Formula & Symmetry & Method & Volume per atom [Å3/atom] \\
\hline
La$_{3}$CuSiSe$_{7}$ & P6$_{3}$ & r2SCAN+rVV10 & 25 \\
CsLaW$_{2}$O$_{8}$ (cesium lanthanum double tungstate) & P$\bar{3}$m1 & DFT-r2SCAN & 23 \\
CuAuGa8 & Cmmm & DFT-r2SCAN & 18 \\
Ti$_{2}$GaSb$_{3}$ & P$\bar{4}$m2 & DFT-r2SCAN & 20 \\
RbZnAlP$_{2}$ & Pnma & DFT-r2SCAN & 22 \\
LaNi$_{5}$Sb$_{3}$ & Cmcm & DFT-r2SCAN & 18 \\
K$_{2}$CuSbCl$_{6}$ & Fm$\bar{3}$m & r2SCAN+rVV10 & 26 \\
TlInO$_{2}$ & R$\bar{3}$m & DFT-r2SCAN & 15 \\